[r²SCAN] AlRu (space group Pm-3m, No. 221), C-H interstitial pair, CsCl type structure, 108-site supercell, 1.99 Å apart, sharing 3 host neighbours, C beside 2 Al and 4 Ru, H beside 2 Al and 2 Ru: relaxation volume difference ΔΩ_rel (pair minus sum of isolated defects) = 0.0 Å^3, largest shift in position of any host atom = 0.46 Å, q_Bader(C) = -1.48 e, shortest C-Al interatomic distance = 1.92 Å, q_Bader(H) = -0.46 e, shortest H-Al interatomic distance = 1.71 Å
[r²SCAN] Ru (space group P6_3/mmc, No. 194), interstitial O paired with Ta substituting for Ru, supercell: 96 sites, separation: 1.94 Å, shared host neighbors: none, Ru neighbors of O: 3: relaxation volume difference ΔΩ_rel (pair minus sum of isolated defects) = -0.2 Å^3, largest shift in position of any host atom = 0.38 Å, q_Bader(Ta) = 1.52 e, shortest Ta-Ru interatomic distance = 2.58 Å, off-center displacement of Ta = 0.20 Å, q_Bader(O) = -1.05 e